[HSE06] GaI2(100) (C2), 20.6 Å thick film: surface energy per unit area = 0.0 J/m²
[PET-OMat-S (machine-learned potential)] Al3IrRu2Sc3(10-10) (P-62m), 17.6 Å thick film: surface energy per unit area = 1.5 J/m²
[AM05] CuAlTe2 (I-42d), Ir substituting for Cu, 1 in 8 (remark: doubtful: it includes the strain energy of another functional's geometry): energy of substitution = 2.2 eV
[PBEsol] skutterudite IrP3, Pb incorporated on the P sublattice (PbP), substituted fraction x = 1/24: energy of substitution = 3.0 eV